{"compound": "methylated amorphous SiO2 (a model of SiOCH), with 2.8 Si-CH3 and 1.4 OH per nm²", "system": "reaction [C5H7O2]* + MoO2Cl2 → Cl* + [C5H7O2]MoO2Cl* at a full inhibitor layer of acetylacetone (enol) (bound by Hacac + OH* → C5H7O2* + H2O; 0.7 per nm²), 1.45 nm² cell", "method": "rev-vdW-DF2//r2SCAN+rVV10", "remark": "not checked against measurements; from a constrained structure, not a true saddle; one patch of a glass that a learned potential made; the slab may have a lower form", "E_TS relative to the separated reactants [eV]": 1.69, "E_TS − E_IS, with the adsorbed state as initial state (IS) [eV]": 2.09}
{"compound": "perovskite CaTiO3 with 1 Si for Ti in 8 formula units", "system": "stress-free, space group P-1, pseudocubic axes a ≤ b ≤ c, single domain at 0 K and fixed strain", "method": "LDA", "remark": "the same calculation in r2SCAN+rVV10 missed its lab check; r2SCAN+rVV10 overestimates undoped CaTiO3's permittivity", "ε_r along c between E = −1 and +1 MV/cm": 99.1, "induced polarization along c at 1 MV/cm [μC cm⁻²]": 8.69, "W_st (1 MV/cm, E ∥ c) [J/cm³]": 4.00}
{"compound": "Y,Nb-codoped polar orthorhombic ZrO2 (Pca2₁) with 3.12% Y and 3.12% Nb on the cation sites", "system": "σ = 0, Zr30YNbO64 SQS (one configuration), monodomain, direction 1 = longest axis, direction 3 = +P defined from the fluorite structure", "method": "HSE06", "remark": "not checked against measurements", "C11 [GPa]": 334, "C22 [GPa]": 397, "C33 [GPa]": 390, "C23 [GPa]": 128, "C13 [GPa]": 95, "C12 [GPa]": 127}
{"compound": "MoI3", "space_group": "P63/mcm", "method": "r2SCAN+rVV10//rev-vdW-DF2", "remark": "has imaginary modes; open d shells are described poorly without a U; only collinear orders in a small cell were searched", "total magnetic moment per formula unit [μ_B]": 0.00, "largest local moment [μ_B]": 2.24}
{"compound": "substitutional S on one Si site 5.1 Å below the Si-terminated PtSi(011) surface", "system": "b < a < c setting", "method": "RPBE on rescaled rev-vdW-DF2 geometries", "remark": "the same calculation in rev-vdW-DF2 missed its lab check on pure metals", "ΔE for host + H2S(g) → host with S replacing one Si + H2(g) + Si(s) [eV]": 2.30}
{"compound": "amorphous carbon-doped silicon oxide (SiCOH) with a methyl/Si molar ratio of two thirds (represented by Si27C18O45H54)", "system": "reaction Si-CH3 + H2O → Si-OH + CH4 of one molecule with one Si-CH3 bond, scission of one 1.83 Å bond chosen for its low-lying transition state, with 3 O and 1 C around the attacked silicon and 3 H and 1 Si around the leaving carbon, whose other bonds lie 110°, 111° and 113° from it", "method": "r2SCAN+rVV10", "remark": "barely checked against measurements; the glass is a bond-switching model; probably about 0.2 eV too low, to judge by coupled cluster on molecules", "TS energy (relative to the isolated molecule and bare glass) [eV]": 1.52, "reaction barrier measured from the molecule's most stable state beside the bond [eV]": 1.97}
{"compound": "H2S adsorbed on amorphous Si3N4 (F: 4.3 nm⁻², NH: 4.3 nm⁻²)", "system": "not dissociated, surface concentration 0.86E14 cm-2", "method": "RPBE-D3//r2SCAN+rVV10", "remark": "not checked against measurements; one small patch, and a learned potential made the glass; the surface is metastable, as it has a lower form", "electronic adsorption energy ΔE_ads, exothermic negative [eV]": -0.42}
{"compound": "free-standing cubic (P-43m) HfO2(111) slab with 5 cation layers", "system": "at -3% biaxial strain, bare, held to its symmetry", "method": "PBEsol on r2SCAN+rVV10 geometries", "remark": "not checked against measurements", "energy of the bulk counterpart under the same strain above the strain-free bulk P21/c phase [meV per cation]": 200.6}